Crystal; Symmetry; Theory; rms displacement u_rms of O along [100] at T = 298 K [Å]; rms vibrational amplitude of O in the b direction at 298 K [Å]; u_rms,∥c(O, 298 K) [Å]
CoMnO4; Pmc21; r2SCAN+U+rVV10; 0.070; 0.070; 0.092